First-principles data

compound & symmetry & method & result \\
\hline
C15 TaV$_2$ & - & AM05 & formation energy per atom -0.11 eV/atom \\
rhombohedral ordered AlP$_{0.75}$As$_{0.25}$ & R3m & DFT-PBEsol & hole effective mass (harmonic mean over directions) 0.334 mₑ; G$_{VRH}$ 44.12 GPa; VRH Young's modulus 112.4 GPa; single-crystal elastic constant C11 150.6 GPa; single-crystal elastic constant C12 53.86 GPa \\